DFT results

When ScBr4 (C2/m) is calculated with r2SCAN+rVV10, the electron band mass is 1.50 m₀.
We ran r2SCAN on monoclinic Ti₃Ni₂Pt₂As₄ (No. 6) and found that its 3d orbital population per Ti atom (occupied states) is 2.9, its E_F-referenced center of mass of the occupied Ti 3d partial DOS is -2.43 eV, its 3d orbital population per Ni atom (occupied states) is 8.8, its E_F-referenced center of mass of the occupied Ni 3d partial DOS is -2.52 eV, its 5d orbital population per Pt atom (occupied states) is 8.8 and its E_F-referenced center of mass of the occupied Pt 5d partial DOS is -4.21 eV.
When BaAu2Al2 (I4/mmm) is calculated with r2SCAN, the absorptive part of the interband relative permittivity at 0.5 eV is 22, the absorptive part of the interband relative permittivity at 0.75 eV is 14, the absorptive part of the interband relative permittivity at 1 eV is 13, the absorptive part of the interband relative permittivity at 1.25 eV is 19, the absorptive part of the interband relative permittivity at 1.5 eV is 19 and the absorptive part of the interband relative permittivity at 2 eV is 24.
When tetragonal Pd₉Zn₂Bi (No. 123) is calculated with r2SCAN, the average Pd Bader charge is -0.21 e, the average Zn Bader charge is 0.57 e and the average Bi Bader charge is 0.72 e.
When monoclinic CsYGeSe₃ (No. 11) is calculated with r2SCAN + spin-orbit coupling, the valence-band spin splitting is 0.00 meV, the valence-band linear Rashba/Dresselhaus spin-splitting coefficient is 0.00 eV Å, the conduction-band spin splitting is 0.00 meV and the CB spin-splitting coefficient α is 0.00 eV Å.
When monoclinic BaPt₂Al₃ (No. 12) is calculated with r2SCAN, the average Ba Bader charge is 1.29 e, the average Pt Bader charge is -3.19 e and the average Al Bader charge is 1.70 e.
We ran r2SCAN on triclinic Lu₄Zr₃O₁₂ (No. 1) and found that its average volume per atom is 12.7 Å³/atom.
We ran HSE06 on tetragonal Ga₂SeS₂ (No. 109) and found that its theoretical band-gap energy is 3.51 eV.